First-principles data

r2SCAN with HSE06 band edges gives interstitial In in Sr2In2O5 [C2/m] (in the growth that favours it most) a formation energy in the +3 charge state with the Fermi level at the valence band maximum of -3.68 eV, a formation energy in the +1 charge state with the Fermi level at the valence band maximum of 1.90 eV and a formation energy in the 0 charge state with the Fermi level at the valence band maximum of 4.90 eV. r2SCAN+rVV10 predicts that Si2Se [Cmcm] has an E$_{exf}$ per unit area of 18.1 meV Å⁻², an E$_{exf}$ of 42 meV per atom, a monolayer IP of 4.91 eV, a 1L electron affinity of 4.66 eV and a monolayer thickness between outermost atomic centers of 7.00 angstrom. DFT-r2SCAN predicts that the (0001) surface of D019 MoRh3 [P63/mmc] (ending in MoRh3 over MoRh3) has an E$_{vac}$ − E$_F$ of 5.2 eV. r2SCAN with HSE06 band edges gives Ge vacancy in BeGeN2 [Pna21] (in equilibrium with the phases into which the crystal would decompose) (remark: further charges may be stable) a ΔH$_f$ (E$_F$ = E$_{VBM}$ + E$_g$/2) of 6.63 eV.